Computed values

a mean-field microkinetic model on optB88-vdW//rev-vdW-DF2 (worse than guessing on published processes) gives thermal ALD of CoSi on Co/Si-terminated CoSi(100) from Co(acac)2, then SiCl4, then H2 (doses: 10 Pa for 2 s then 100 Pa for 10 s then 100 Pa for 10 s, with 5 s purges, acac: acetylacetonate) (remark: this model missed its lab check; growth from the precursor alone may be false; the model has no sink for the precursor's carbon, so any that stays limits growth; some by-products' volatility is assumed; self-limited growth, off the film's composition) a net Co growth per cycle (400 °C) of 2.0 atoms/nm² and a net Si growth per cycle (400 °C) of 1.2 atoms/nm².

a mean-field microkinetic model on r2SCAN+rVV10//rev-vdW-DF2 (worse than guessing on published processes) gives thermal atomic layer deposition of CoSi$_{2}$ from Co$_{2}$(CO)$_{8}$, followed by SiHCl$_{3}$ and then H$_{2}$, on the Si-terminated CoSi$_{2}$(111) surface (doses: 10 Pa for 2 s then 100 Pa for 10 s then 100 Pa for 10 s, with 5 s purges) (remark: this model missed its lab check; growth from the precursor alone may be false; the model has no sink for the precursor's carbon, so any that stays limits growth; self-limited growth, off the film's composition, with solid SiO2 favoured) a net Co growth per cycle (300 °C) of 0.19 atoms/nm² and a net Si growth per cycle (300 °C) of 0.20 atoms/nm².